amorphous SiO₂ film surface with an areal OH density of 4.1/nm², reaction Mo(cht)(CO)3 → Mo(cht)(CO)2* + CO (Mo(cht)(CO)3 = tricarbonyl(cycloheptatriene)molybdenum) at a full inhibitor layer of bis(dimethylamino)dimethylsilane (bound by SiMe2(NMe2)2 + H* → SiC4H12N* + C2H7N; 2.1 per nm²), less one molecule per cell,, surface cell area 1.45 nm², p = 10 Pa
functional: transition-state theory on r²SCAN+rVV10
remark: not checked against measurements; a lower path may exist; an unconfirmed saddle; one patch of a glass that a learned potential made; the reference layer relaxed to a lower form; the slab has a lower form; with estimated vibrations
Arrhenius Ea of the reaction from the adsorbed state at 250 °C: 1.82 eV
log10 of the frequency factor for reaction of the adsorbed molecule in s⁻¹ at 250 °C: 12.8
log10 of the rate constant from the adsorbed state in s⁻¹ at 250 °C: -4.7
log10 of the reverse rate constant in s⁻¹ at 250 °C: 9.6
log10 of the reaction probability at 250 °C: -16.6

bare Ru(0001) slab, reaction HfCp(NMe2)3 → C11H22HfN3* + H* (by C-H scission; HfCp(NMe2)3 = (cyclopentadienyl)tris(dimethylamido)hafnium) at a full inhibitor layer of 1,3-dimethylimidazol-2-ylidene (bound by IMe → C5H7N2* + ½ H2; 3.8 per nm²), surface cell area 1.57 nm², p = 10 Pa
functional: transition-state theory on rev-vdW-DF2//r²SCAN+rVV10
remark: not checked against measurements; from a constrained structure, not a true saddle; with estimated vibrations
Arrhenius Ea of the reaction from the adsorbed state at 250 °C: 3.72 eV
log10 of the rate constant from the adsorbed state in s⁻¹ at 250 °C: -27.5
log10 of the reaction probability at 250 °C: -42.0

a-Si₃N₄ surface bearing 4.3 NH₂ groups and 4.3 NH groups per nm², reaction [C5H8O2]H* + RuO4 → [C5H8O2]ORuO2(OH)* at a full inhibitor layer of pivalic acid (bound by tBuCOOH + NH2* → C5H9O2* + NH3; 3.4 per nm²), surface cell area 1.16 nm², p = 10 Pa
functional: transition-state theory on optB88-vdW//r²SCAN+rVV10
remark: not checked against measurements; an unconfirmed saddle; its edge-sharing tetrahedra may be unusually reactive; its electronic state is in doubt; one patch of a glass that a learned potential made; the slab has a lower form; with estimated vibrations
Arrhenius Ea of the reaction from the adsorbed state at 250 °C: 1.20 eV
log10 of the rate constant from the adsorbed state in s⁻¹ at 250 °C: 0.6

bare W(110) slab, reaction [C2H3O2]* + HfCpCl3 → Cl* + [C2H3O2]Hf(C5H5)Cl2* (HfCpCl3 = trichloro(cyclopentadienyl)hafnium) at a full inhibitor layer of acetic acid (bound by AcOH → C2H3O2* + ½ H2; 7.4 per nm²), less one molecule per cell,, surface cell area 1.48 nm², p = 10 Pa
functional: transition-state theory on r²SCAN+rVV10
remark: not checked against measurements; an unconfirmed saddle; with estimated vibrations
Arrhenius Ea of the reaction from the adsorbed state at 250 °C: 2.19 eV
log10 of the frequency factor for reaction of the adsorbed molecule in s⁻¹ at 250 °C: 12.2
log10 of the rate constant from the adsorbed state in s⁻¹ at 250 °C: -8.8
log10 of the one-way (forward) rate per site in s⁻¹ at 250 °C, with no reverse reaction: -19.5

amorphous Al₂O₃ film surface with an areal OH density of 7.2/nm², reaction [C6H5N]H* + Hf(NMe2)4 → [C6H5N]Hf(NMe2)3* + HNMe2 (Hf(NMe2)4 = tetrakis(dimethylamido)hafnium) at a full inhibitor layer of aniline (bound by aniline + OH* → C6H6N* + H2O; 4.5 per nm²), surface cell area 1.11 nm², p = 10 Pa
functional: transition-state theory on ωB97M-V//r²SCAN+rVV10
remark: not checked against measurements; from a constrained structure, not a true saddle; one patch of a glass that a learned potential made; the slab has a lower form; with estimated vibrations
Arrhenius Ea of the reaction from the adsorbed state at 250 °C: 4.85 eV
log10 of the rate constant from the adsorbed state in s⁻¹ at 250 °C: -36.9
log10 of the reaction probability at 250 °C: -49.1